{"formula": "cubic Cu (copper)", "sg": "Fm-3m", "case": "pair of substitutional Al and Ru atoms on the Cu sublattice, 108-atom host supercell", "xc": "PBEsol on rescaled r2SCAN geometries", "remark": "the same calculation in r2SCAN missed its lab check on indium's pairs in Cu and Ag", "Eb of the most stable configuration found (Eb > 0 for attraction) [eV]": 0.246}
{"formula": "low-density amorphous InGaZnO₄ (4.75 g/cm³)", "case": "O atom (bonded to 1 In, 1 Ga and 2 Zn; 2.98 Å from the defect) at an O vacancy holding one H (charge +1; as H on metal; the missing O was bonded to 1 In, 1 Ga and 2 Zn; nearest metals Zn at 1.7 Å, Zn at 1.9 Å, Ga at 2.2 Å, In at 2.5 Å and Zn at 3.1 Å)", "xc": "r2SCAN", "remark": "not checked against measurements; a learned potential made the glass; without the cell's charged background, about 0.2 eV higher per unit of positive charge; with the core hole its sign may differ", "initial-state O 1s core-level binding energy shift relative to the O average in the defect-free film [eV]": 0.31, "initial-state ΔBE(O 1s) vs. the same atom without the defect [eV]": -0.01}
{"formula": "surface-bound MoBr on silicon-terminated Mo₅Si₃(110)", "xc": "RPBE//rev-vdW-DF2", "remark": "the same calculation in rev-vdW-DF2 missed its lab check", "ΔEf (vs. Mo(s), HBr(g), H₂(g)) [eV]": -0.34}
{"formula": "reaction Nb(CH3O)5(g) + 2 SiH2Cl2(g) → NbSi2(s) + 5 HCHO(g) + 5/2 H2(g) + 4 HCl(g)", "xc": "RPBE//rev-vdW-DF2", "remark": "this method missed its lab check, putting depositions too far uphill", "reaction energy (electronic) [eV]": 9.33, "reaction free energy at 200 °C with each gas at 1 bar [eV]": 2.99, "reaction free energy at 300 °C with each gas at 1 bar [eV]": 1.89, "reaction free energy at 400 °C with each gas at 1 bar [eV]": 0.80}
{"formula": "addition channel of the gas-phase MoOF₄ + H₂O reaction leading to Mo(OH)₂F₄", "xc": "transition-state theory with Eckart tunneling on ωB97M-V//ωB97X-D3(BJ)", "remark": "not checked against measurements; may be far slower at low pressure", "log₁₀[k∞(100 °C)/(cm³ molec⁻¹ s⁻¹)]": -28.3, "log₁₀[k∞(200 °C)/(cm³ molec⁻¹ s⁻¹)]": -25.2, "log₁₀[k∞(300 °C)/(cm³ molec⁻¹ s⁻¹)]": -23.1, "log₁₀[k∞(400 °C)/(cm³ molec⁻¹ s⁻¹)]": -21.6}
{"formula": "SiI₃N(CH₃)₂(ads) on Si-terminated MoSi₂(112), tetragonal phase", "xc": "optB88-vdW//rev-vdW-DF2", "remark": "the same calculation in rev-vdW-DF2 missed its lab check on binding energies", "ΔG_ads (harmonic approximation, 200 °C, 10 Pa) [eV]": 0.27, "ΔG_ads (harmonic approximation, 300 °C, 10 Pa) [eV]": 0.58, "ΔG_ads (harmonic approximation, 400 °C, 10 Pa) [eV]": 0.88}
{"formula": "AlN (wurtzite), Li content 8.33% and Ta content 8.33% of cation sites", "case": "zero external stress, random alloy modelled by one Al₄₀Li₄Ta₄N₄₈ SQS, no domain walls", "xc": "r2SCAN+rVV10", "clamped-ion e33 [C m⁻²]": -0.38, "e33 − e33^(0), with e33^(0) the clamped-ion term [C m⁻²]": 2.58, "clamped-ion C33 [GPa]": 430}
{"formula": "gaseous HfCl4(PMe3)", "case": "name: tetrachloro(trimethylphosphine)hafnium", "xc": "PBE0-D3(BJ)//ωB97X-D3(BJ)", "remark": "not checked against measurements", "vertical ionization potential [eV]": 9.20, "adiabatic ionization energy [eV]": 8.31, "vertical electron affinity (VEA) [eV]": 0.42, "EA_adiab [eV]": 0.81, "vertical detachment energy of the anion [eV]": 1.50}
{"formula": "the gas-phase dissociative electron attachment e⁻ + ZrCl3(NHMe) → ZrCl3 + NHMe⁻", "xc": "PBE0-D3(BJ)//ωB97X-D3(BJ)", "remark": "not checked against measurements", "thermochemical reaction threshold ΔE(0 K) [eV]": 3.67}
{"formula": "non-crystalline In-Zn oxide of metal composition In:Zn = 2:1", "case": "O atom (neighbours In at 2.11 Å (which has 6 O), In at 2.20 Å (6 O), In at 2.22 Å (6 O), In at 2.58 Å (4 O); 2.79 Å from the defect) at an O vacancy holding one H (charge +1; as H on metal; the missing O was bonded to 3 In; nearest metals In at 2.0 Å, In at 2.1 Å, In at 2.8 Å, In at 3.3 Å and In at 3.7 Å)", "xc": "r2SCAN", "remark": "such values missed their lab check; a learned potential made the glass", "C_Q(¹⁷O) [MHz]": -1.61, "quadrupolar asymmetry parameter ηQ": 0.61}
{"formula": "NiAl(110), terrace coverage 9.7 F/nm²", "case": "etch step *NiF + *F → NiF2(g) (the Ni is an adatom, and takes F from the terrace), surface unit cell of 0.92 nm²", "xc": "RPBE//r2SCAN+rVV10", "remark": "not checked against measurements; its electronic state is in doubt; other bonds change too; the open-shell product is less sure", "energy to desorb the gaseous product [eV]": 2.76}
{"formula": "surface step RhCl(CO)₂* + Al* → Rh(CO)₂* + AlCl* on the (211) face of rhodium", "xc": "rev-vdW-DF2", "remark": "this method missed its lab check; a lower path, on which other bonds change too, may exist", "E_act vs. separately adsorbed reactants [eV]": 0.28}
{"formula": "SiMe3Cl adsorbed on bare Ge(100), with buckled dimers (p(2×2))", "case": "not dissociated, surface concentration 0.78E14 cm-2", "xc": "HSE06-D3//r2SCAN+rVV10", "remark": "the same calculation in r2SCAN+rVV10 missed its lab check", "Ead (negative values indicate attraction to the surface) [eV]": -0.74}
{"formula": "hydroxylated (-111) surface of monoclinic HfO₂ with 2.3 terminal and 2.3 bridging OH groups per nm²", "case": "surface O atom (bonded to Hf, and to Hf of the adsorbate; level with the adsorbate-free surface's top heavy atom) beside the adsorbed product of the step O-H* + (O)2Hf(NEtMe)2* → (O)3Hf(NEtMe)* + HNEtMe (earlier: Hf(NEtMe)4 binds at O-H and loses NEtMe as HNEtMe, then the grafted group loses NEtMe as HNEtMe to another O-H), surface coverage 0.76 nm⁻²", "xc": "PBEsol ΔSCF on r2SCAN+rVV10 geometries", "remark": "its lab check passed, but had no case like this; the product may have lower forms", "binding energy Eb of the oxygen 1s level with respect to the vacuum level of the surface without adsorbates (calibrated to one measured line) [eV]": 534.94, "binding energy offset of the oxygen 1s photoemission peak from the substrate's own peak [eV]": -0.40}
{"formula": "cubic Al (aluminum)", "sg": "Fm-3m", "case": "defect pair of manganese and off-center fluorine, each replacing one aluminum atom,, 108-atom host supercell", "xc": "RPBE on rescaled r2SCAN geometries", "remark": "not checked against measurements; takes r2SCAN's k-mesh correction, which is too large for this functional; may include binding to the vacancy beside F; may not be converged with the k-mesh; only an order of magnitude, with no vibrational entropy", "equilibrium log₁₀[c_pair/(c1 c2)] in dilute solution at 100 °C (c1 and c2 for unpaired atoms, all concentrations per host atom)": 2.1, "equilibrium log₁₀[c_pair/(c1 c2)] in dilute solution at 400 °C (c1 and c2 for unpaired atoms, all concentrations per host atom)": 1.6}
{"formula": "water-induced Si–Br bond scission in the Si(SiH₃)₃–Br cluster model of post-halogen-etch Si in aqueous media", "case": "in neat water with 3 additional explicit waters, associative route", "xc": "r2SCAN-D4/SMD//B3LYP-D4", "remark": "this method missed its lab check; the change with temperature is unreliable; rough, as its top isn't a saddle", "log10 of the Eyring rate constant per bond (s⁻¹) in pure water at 80 °C": 8.0, "log10 of the Eyring rate constant per bond (s⁻¹) in pure water at 160 °C": 7.7}
{"formula": "RuF₄* → RuF₃* + F* on Ru/Si-terminated RuSi(110) with the CsCl structure", "xc": "harmonic transition-state theory on optB88-vdW//rev-vdW-DF2", "remark": "the same calculation in rev-vdW-DF2 missed its lab check on barriers; the barrier may be too low, as DFT didn't follow the whole path; the barrier may be far too high, as the path may not begin at the reactant's lowest pose", "log10 kf(200 °C) in s⁻¹": 3.8, "log10 kf(300 °C) in s⁻¹": 5.5, "log10 kf(400 °C) in s⁻¹": 6.7, "base-10 logarithm of the per-site reverse rate constant in s⁻¹ at 300 °C and unit coverages": 1.4}
{"formula": "non-crystalline In-Ga oxide of metal composition In:Ga = 1:1", "case": "O atom (bonded to 2 In and 1 Ga; 3.00 Å from the defect) at an O vacancy holding one H (charge +1; as H on metal; the missing O was bonded to 2 In and 2 Ga; nearest metals In at 2.2 Å, Ga at 2.4 Å, Ga at 2.4 Å, In at 2.8 Å and Ga at 3.4 Å)", "xc": "LAK on r2SCAN geometries", "remark": "such values missed their lab check; a learned potential made the glass", "C_Q(¹⁷O) [MHz]": 5.58}
{"formula": "α-cristobalite SiO2(101) with 2.4 OSiMe3 and 2.4 OH per nm²", "case": "recoil ejection of H from the surface, primary knock-on atom H in the topmost position, 1 H–C bond to the slab, directed along the normal toward vacuum, 1.63 nm² cell, 0 K", "xc": "PBEsol on r2SCAN geometries", "remark": "not checked against measurements", "unrelaxed binding energy of H (cost of removal as a neutral atom, all atoms fixed) [eV]": 5.06}
{"formula": "gas-phase dissociative electron attachment e⁻ + Ge(vinyl)3 → Ge(vinyl)2 + C2H3⁻", "xc": "B2GP-PLYP-D3(BJ)//ωB97X-D3(BJ)", "remark": "not checked against measurements", "thermochemical reaction threshold ΔE(0 K) [eV]": 1.69}
{"formula": "amorphous Al₂O₃ with 7.2 OH per 100 Å² of surface", "case": "reaction [C6H5N]H* + Mo(NMe2)4 → [C6H5N]Mo(NMe2)3* + HNMe2 (Mo(NMe2)4 = tetrakis(dimethylamido)molybdenum) at a full inhibitor layer of aniline (bound by aniline + OH* → C6H6N* + H2O; 4.5 per nm²), 1.11 nm² supercell, gas pressure 10 Pa", "xc": "transition-state theory on optB88-vdW//r2SCAN+rVV10", "remark": "not checked against measurements; from a constrained structure, not a true saddle; one patch of a glass that a learned potential made; the final products' energy is unknown; the slab has a lower form; with estimated vibrations", "log10(r_net / s⁻¹) per site at 150 °C, competing reactions neglected": -67.4, "log10(r_net / s⁻¹) per site at 250 °C, competing reactions neglected": -55.6, "log10(r_net / s⁻¹) per site at 350 °C, competing reactions neglected": -47.5}
{"formula": "W(001)/orthorhombic Hf₀.₅Zr₀.₅O₂/W(001) stack with 6.0 extra O atoms per nm²", "case": "W atom (bonded to 14 W at 2.69 to 3.27 Å; 3.2 Å into the electrode from the electrode's outer plane that the polarization points towards) in a stack", "xc": "PBEsol ΔSCF on r2SCAN geometries", "remark": "atoms' shifts narrowly missed their lab check; one small model of the interface; the stack has a lower, rebuilt form", "W 4f7/2 BE (vs. EF, calibrated to one measured line) [eV]": 31.04, "XPS binding-energy shift of W 4f referenced to the average line in the electrode's interior [eV]": -0.01, "initial-state contribution to the W 4f core-level shift relative to the mean line inside the electrode [eV]": -0.01, "W 4f final-state shift (screening part only) relative to the electrode-interior mean [eV]": 0.00}
{"formula": "the reaction Ru(chd)(CO)3* → Ru(cyclo[CH2CHCHCHCHCH])(CO)3* + H* on Ru(0001) precovered with 5.0 O per nm²", "case": "1.59 nm² cell, chd: 1,3-cyclohexadiene", "xc": "RPBE//rev-vdW-DF2", "remark": "the barrier may be too high, as the path starts above the reactants' lowest state; it binds differently on the clean surface", "change in transition-state energy from the clean surface, with both energies relative to the gas [eV]": 1.20}
{"formula": "Se–Xe pair (neutral atoms, isolated)", "case": "lowest electronic state found, relative to the separated-atom limit", "xc": "scalar-relativistic Hartree-Fock", "remark": "not checked against measurements", "E_int at R = 3.5 Å [eV]": 0.155}